Ca2TiSnO6 [I4/m] / SCAN / average electron effective mass 0.80 mₑ
sylvite (KCl) / DFT (PBE) / average electron effective mass 0.45 mₑ [measured: electron mass = 0.922 m_e (polaron mass, low temperature, cyclotron resonance)]
MgLaYO4 [I4mm], on the lattice of MgLaScO4 / DFT (PBEsol) / average electron effective mass 0.52 mₑ
Cd4SiS6 [Cc], +1.8% shear strain between [010] and [100] / DFT (PBEsol) / average electron effective mass 0.18 mₑ
24R-ZnS [R3m] / DFT (PBEsol) / average electron effective mass 0.17 mₑ [measured: ZnS (phase not stated): electron mass = 0.28 m_e (at Γ)]
CuBiSbCl [P3m1] / GLLB-SC / average electron effective mass 0.30 mₑ
BiSbSe3, two-dimensional (2D) nanosheet, +0.75% biaxial strain in its plane / DFT (PBE) / average electron effective mass 0.11 mₑ
BaCaSn2O6 [P4/mmm] / DFT (PBEsol) / average electron effective mass 0.17 mₑ